Calculated properties

| crystal | symmetry | case | expt. | method | remark | result |
|---|---|---|---|---|---|---|
| MgS$_3$Zn$_2$ | No. 31 | - | - | vdW-DF-cx+U | - | calculated maximum bandgap in the neighbourhood of the Fermi energy 2.749 eV; calculated energy gap between occupied and unoccupied states 2.749 eV |
| ordered Rb$_{0.5}$Na$_{0.5}$MgBi | No. 99 | neutral Mg vacancy (V$_{Mg}$), 24-atom cell, from the pure elements | - | r2SCAN meta-GGA | - | defect formation energy 2.15 eV |
| wurtzite CdSe | P63mc | Mn substituting for Cd, 1 in 18 | undoped CdSe (P63mc): band gap = 1.7 eV (300 K) | sX-LDA | - | calculated maximum bandgap in the neighbourhood of the Fermi energy 1.309 eV; calculated energy gap between occupied and unoccupied states 1.309 eV; net spin magnetic moment per cell 5 μB; maximum site-projected spin moment 4.682 μB |
| Bi$_8$Cu$_3$La$_4$ | No. 115 | neutral Cu vacancy (V$_{Cu}$) (site 1 of 3), 30-atom cell | - | r2SCAN meta-GGA | - | density of states within about 0.4 eV of the Fermi energy 0.405 states/eV per atom |
| Pb$_2$S$_2$SnTe | No. 164 | (11$\bar{2}$0) facet, 4.3 Å film | - | HSE06 hybrid DFT | - | calculated direct band gap 2.189 eV |
| Cs2NaLi3As2 | Pm | Hg substituting for Na, 1 in 4 | - | HSE06 hybrid DFT | - | calculated maximum bandgap in the neighbourhood of the Fermi energy 0.422 eV; calculated energy gap between occupied and unoccupied states 0.184 eV; net spin magnetic moment per cell 1 μB; maximum site-projected spin moment 0.135 μB |
| ordered Rb$_{0.8}$K$_{0.2}$I | No. 139 | (100) facet, 10.2 Å film | - | DFT (PBEsol) | - | IP 5.33 eV |
| CdHgZnSe3 | Cm | - | - | Stillinger-Weber (force field) | - | frequency of the lowest Γ-point optical mode (negative values denote imaginary frequencies) 68.00 cm^-1 |
| GaPdRuZn | No. 216 | neutral Zn antisite on the Ga site (Zn$_{Ga}$), 32-atom cell, from the pure elements | - | DFT (PBEsol) | - | defect formation energy 0.71 eV |
| GeLi$_2$PbS$_3$Se | No. 8 | - | - | SevenNet-0 (machine-learned potential) | - | volume 22.5 A^3/atom |
| InAlGa2SbAs3 | Pmm2 | - | - | DFT-LDA | doubtful: it includes the strain energy of another functional's geometry | energy relative to the composition-weighted average of InAl$_3$SbAs$_3$ and InGa$_3$SbAs$_3$ in their Pmm2 forms 9.483 meV/atom |
| CuIr$_2$Zn | No. 99 | - | - | DFT (PBEsol) | - | volume 13.3 A^3/atom |